Compound & Space group & Theory & Result \\
\hline
Ga₂₃Si₂As₁₂P₁₁ & Cm, No. 8 & HSE06 & calculated Eg (with SOC) 1.40 eV; volumetric mass density 4.64 g/cm³; energy relative to competing phases 26 meV atom⁻¹ \\
Sr₇Ag₇CuCd(AsO₄)₈ & Cm, No. 8 & HSE06 & calculated Eg (with SOC) 2.22 eV; volumetric mass density 5.23 g/cm³; energy relative to competing phases 30 meV atom⁻¹ \\
Ba23SnN8F24 & Cm & r²SCANh & calculated Eg (with SOC) 2.07 eV; volumetric mass density 5.05 g/cm³; energy relative to competing phases 80 meV atom⁻¹ \\
Ag₃₁N₁₆S₈O₁₆I & P1, No. 1 & r²SCANh & calculated Eg (with SOC) 1.79 eV; volumetric mass density 6.38 g/cm³; energy relative to competing phases 423 meV atom⁻¹ \\
Na₃AuGa₄Si₈O₂₄ & P2, No. 3 & HSE06 & calculated Eg (with SOC) 3.65 eV \\
As₁₅Te₂S₁₆Br₁₅ & P1, No. 1 & HSE06+D3 & calculated Eg (with SOC) 1.01 eV; energy relative to competing phases 30 meV atom⁻¹ \\
Sr₁₅PdSn₈O₃₂ & Pm, No. 6 & r²SCAN & calculated Eg (with SOC) 2.02 eV \\
Cs₇Zn₁₂GaSe₁₆ & P1, No. 1 & HSE06 & calculated Eg (with SOC) 3.12 eV \\